DFT results

[r²SCAN+rVV10] LaAt₃ (Cmcm, #63): heat of formation = -1.5 eV per atom
[r²SCAN+rVV10] BaSb₂S₄ (Cmcm, #63): heat of formation = -0.9 eV per atom
[r2SCAN] Rb2LiRhF6 (Fm-3m): heat of formation = -2.7 eV per atom
[r²SCAN+rVV10] Tl₃Tb₂YS₆ (C2/m, #12): heat of formation = -1.7 eV per atom
[r2SCAN] Zr₈NbBi₂ (C2/m, #12): heat of formation = -0.2 eV per atom
[r²SCAN+rVV10] GaNb₂Te₄ (P2₁/c, #14): heat of formation = -0.6 eV per atom
[r2SCAN] PaC₂ (I4/mmm, #139): heat of formation = -0.4 eV per atom
[r2SCAN] MnRh6SiAs3 (P-6m2): heat of formation = -0.6 eV per atom